Computed values

## Na₃Ba₃As₂Bi, (10-10)-cut slab, about 7 Å thick (on the ordered crystal's own axes), with Sr for the outermost Ba
HSE06 results
electron affinity: 2.31 eV

## VMo₂Se₅Te in Cm, two-dimensional (2D) nanosheet, 1 layer
r2SCAN+D3(BJ) results
remark: doubtful
electron affinity: 5.31 eV

## (010)-oriented Ag₂SiTe₃ surface in Cc, 19.9 Å film
r2SCAN results
electron affinity: 4.44 eV

## (010)-oriented Pb₄SSe₃ surface in C2/m, 8.6 Å film
r2SCAN results
electron affinity: 3.33 eV